First-principles data

crystal & symmetry & system & functional & remark & result \\
\hline
diamond cubic Si & Fd-3m & interstitial C next to interstitial N & hybrid DFT (HSE06) & shallow levels aren't counted & highest charge state in which the defect is stable 0 e; lowest stable q -1 e \\
low quartz (silicon(IV) oxide) & - & P substituting for Si complexed with Ga substituting for Si & hybrid DFT (HSE06) & shallow levels aren't counted & highest charge state in which the defect is stable 1 e \\